Computed values

Calculations on a neutral Al-on-Mn antisite defect in tetragonal LaMn₂Al₂C (P4/mmm, #123) (24-atom cell) with r2SCAN meta-GGA yield a maximum atomic displacement in the host lattice of 0.143 Å.
Calculations on a neutral C interstitial in ZrCu4Al8 (Immm) (26-atom cell) with r2SCAN meta-GGA yield a maximum atomic displacement in the host lattice of 0.162 Å.
With r2SCAN meta-GGA, we obtain for the neutral H interstitial in orthorhombic TiAl₅ (Cmmm, #65) (36-atom cell) a maximum atomic displacement in the host lattice of 0.071 Å.
Calculations on a neutral vanadium-site vacancy (site 3 of 6) in monoclinic V₁₆SiC₄ (C2/m, #12) (42-atom cell) with r2SCAN meta-GGA yield a maximum atomic displacement in the host lattice of 0.149 Å.
Calculations on the neutral B interstitial in tetragonal Ni₃Cu (I4/mmm, #139) (32-atom cell) with r2SCAN meta-GGA yield a maximum atomic displacement in the host lattice of 0.138 Å.
With r2SCAN meta-GGA, we obtain for a neutral O interstitial in MgCu6O8 (Fm-3m) (30-atom cell) a maximum atomic displacement in the host lattice of 0.211 Å.
Calculations on a neutral Zr interstitial in ScZr4N (P-1) (36-atom cell) with r2SCAN meta-GGA yield a maximum atomic displacement in the host lattice of 2.740 Å.
Calculations on the neutral C interstitial in monoclinic Pd₃AgZn (C2/m, #12) (30-atom cell) with r2SCAN meta-GGA yield a maximum atomic displacement in the host lattice of 0.079 Å.
Calculations on a neutral Zn-on-La antisite defect in tetragonal La₂MnZnN (P4/mmm, #123) (30-atom cell) with r2SCAN meta-GGA yield a maximum atomic displacement in the host lattice of 0.448 Å.
Calculations on the neutral Au self-interstitial in rhombohedral Au₃Al₂ (R3̄m, #166) (35-atom cell) with r2SCAN meta-GGA yield a maximum atomic displacement in the host lattice of 1.302 Å.
Calculations on the neutral Te self-interstitial in triclinic TeBr₄ (P1̄, #2) (30-atom cell) with rVV10 yield a maximum atomic displacement in the host lattice of 1.071 Å.
With r2SCAN meta-GGA, we obtain for the neutral Xe interstitial in tetragonal YRhAu₂ (I4̄m2, #119) (32-atom cell) (remark: doubtful: a label or description may not fit the structure that was computed) a maximum atomic displacement in the host lattice of 2.686 Å.
With r2SCAN meta-GGA, we obtain for a neutral Cr-site vacancy (site 3 of 3) in tetragonal Nb₄WCr₃N₄ (P4mm, #99) (48-atom cell) a maximum atomic displacement in the host lattice of 0.055 Å.
Calculations on the neutral C interstitial in tetragonal VNi₂Si₃ (P4̄m2, #115) (24-atom cell) with GGA-PBEsol yield a maximum atomic displacement in the host lattice of 0.241 Å.